At the r²SCAN level, Cu₂SnSe₂S (space group Cc) (temperature: 300) (remark: without scattering by electrons) shows a lattice thermal conductivity along the most conductive direction at 300 K (BTE, r2SCAN) of 6.71 W/(m K), a κL (avg., isotopically pure, 300 K, r2SCAN-BTE) of 6.35 W/(m K), a κ_lat along the a axis at 300 K from the phonon Boltzmann equation in r2SCAN of 6.70 W/(m K), a b-axis lattice thermal conductivity at 300 K from the Boltzmann transport equation with r2SCAN of 6.03 W/(m K) and a lattice thermal conductivity along [001] at 300 K obtained by solving the BTE with r2SCAN force constants of 6.26 W/(m K). According to r²SCAN+U, Mn₃WO₆ (space group R3̄) has a phonon mean free path at 50% cumulative lattice thermal conductivity at 300 K (BTE, r2SCAN+U) of 15.6 nm and a four-phonon contribution to the total scattering rate of heat-carrying phonons at 300 K (BTE, r2SCAN+U) of 10.7 %. According to r²SCAN+rVV10, ordered In₀.₈₇₅Ga₀.₁₂₅As (space group F4̄3m) has a shear elastic modulus of 30 GPa and an E of 77 GPa. According to r²SCAN+rVV10, PbPr₃Te₂ (space group Immm) (remark: 4f moments left out) has a magnetic moment of 0.00 Bohr magnetons per atom.